DFT results

formula  symmetry  case  method  remark  result
SnSrTi2O6  No. 225  -  PBEsol  -  frequency of the lowest Γ-point optical mode (negative values denote imaginary frequencies) -153.0 cm-1; average electronic part of the relative permittivity 7.940; long-wavelength index of refraction (isotropic average) 2.818; birefringence Δn (n_e − n_o) 0.000
ordered InTe0.5Se0.5  No. 160  -  PET-OMat-S+D3(BJ) (machine-learned potential)  -  frequency of the lowest Γ-point optical mode (negative values denote imaginary frequencies) 35.73 cm-1
CdHgMg3Se5  No. 44  -  PET-MAD-S 1.6 (machine-learned potential)  -  frequency of the lowest Γ-point optical mode (negative values denote imaginary frequencies) 26.78 cm-1
HgZn3S3Te  No. 8  -  Stillinger-Weber (force field)  -  frequency of the lowest Γ-point optical mode (negative values denote imaginary frequencies) 61.28 cm-1
LaAlSc2O6  R32  -  MACE-MPA-0 (machine-learned potential)  -  frequency of the lowest Γ-point optical mode (negative values denote imaginary frequencies) -175.8 cm-1
A15 Zr3Au  Pm-3n  -  SevenNet-0 (machine-learned potential)  -  frequency of the lowest Γ-point optical mode (negative values denote imaginary frequencies) 64.79 cm-1
ordered In0.5Al0.5N  No. 156  (0001) in-plane biaxial strain of -0.75%  LDA  -  frequency of the lowest Γ-point optical mode (negative values denote imaginary frequencies) 142.1 cm-1
In3Al5Sb8  Cm  -  PET-OMat-S (machine-learned potential)  -  frequency of the lowest Γ-point optical mode (negative values denote imaginary frequencies) 30.84 cm-1
Mg3CuO4  C2/m  -  MACE-MPA-0 (machine-learned potential)  -  frequency of the lowest Γ-point optical mode (negative values denote imaginary frequencies) 134.3 cm-1
hexagonal WSi2  P6222  +2% biaxial strain in the (11-20) plane, other dimensions held  PBEsol  -  frequency of the lowest Γ-point optical mode (negative values denote imaginary frequencies) 141.9 cm-1
Bi2Sb2Se3Te3  No. 8  4.5 GPa  PBE+D3(BJ)  -  frequency of the lowest Γ-point optical mode (negative values denote imaginary frequencies) 34.41 cm-1
ordered In0.375Ga0.625N  No. 6  -  GFN1-xTB (tight binding)  -  frequency of the lowest Γ-point optical mode (negative values denote imaginary frequencies) 71.72 cm-1
Fe3Al  No. 225  -  PET-OMat-S (machine-learned potential)  -  frequency of the lowest Γ-point optical mode (negative values denote imaginary frequencies) 200.2 cm-1
SnSiO4  Cc  -  rigid-ion Morse (force field)  doubtful: it relaxed to a cell whose proportions differ from the given one's by over 8%  frequency of the lowest Γ-point optical mode (negative values denote imaginary frequencies) 39.06 cm-1
marcasite-type FeSe2  -  -  PET-MAD-S 1.6 (machine-learned potential)  -  frequency of the lowest Γ-point optical mode (negative values denote imaginary frequencies) 146.9 cm-1
LiCrSSe  No. 160  -  PET-OMat-S (machine-learned potential)  -  frequency of the lowest Γ-point optical mode (negative values denote imaginary frequencies) 160.0 cm-1
KScO2  No. 166  under uniaxial strain of +3% in the [1-100] direction  PET-MAD-S 1.6 (machine-learned potential)  -  frequency of the lowest Γ-point optical mode (negative values denote imaginary frequencies) 117.2 cm-1
Sn2CdS3  No. 164  -  SevenNet-l3i5 (machine-learned potential)  -  frequency of the lowest Γ-point optical mode (negative values denote imaginary frequencies) -26.48 cm-1
SnO  No. 31  (010) in-plane biaxial strain of -3%, no out-of-plane cell relaxation  rVV10  -  frequency of the lowest Γ-point optical mode (negative values denote imaginary frequencies) 92.12 cm-1
CdZnSeTe  P3m1  -  PBEsol  -  frequency of the lowest Γ-point optical mode (negative values denote imaginary frequencies) 34.65 cm-1
EuPbTe2  No. 166  -  PET-OMat-S (machine-learned potential)  -  frequency of the lowest Γ-point optical mode (negative values denote imaginary frequencies) 45.86 cm-1
ω-Ti  -  (11-20) in-plane biaxial strain of -1.6%  MACE-MPA-0 (machine-learned potential)  -  frequency of the lowest Γ-point optical mode (negative values denote imaginary frequencies) 90.59 cm-1
TiSe  No. 194  (0001) in-plane biaxial strain of +2.4%, no out-of-plane cell relaxation  SevenNet-l3i5 (machine-learned potential)  -  frequency of the lowest Γ-point optical mode (negative values denote imaginary frequencies) 142.8 cm-1
B2 RuAl  -  under uniaxial strain of +2% in the [111] direction  r²SCAN  -  frequency of the lowest Γ-point optical mode (negative values denote imaginary frequencies) 297.5 cm-1